Computed values

trigonal Rb₃CaGe₂Cl₉ [P3̄m1]; r2SCAN+rVV10; hole effective mass in the ab plane 0.61 mₑ; hole effective mass along [001] 0.57 mₑ
monoclinic Ag₂HgSnTeSe₃ [Cm]; r2SCAN+rVV10; 5p-projected electron count per Sn site in the occupied bands 2.1; 5s-projected electron count per Te site in the occupied bands 1.8; occupied Te 5s band center relative to the Fermi level -11.46 eV; 5p-projected electron count per Te site in the occupied bands 4.6; occupied Te 5p band center relative to the Fermi level -2.72 eV; 4p-projected electron count per Se site in the occupied bands 4.7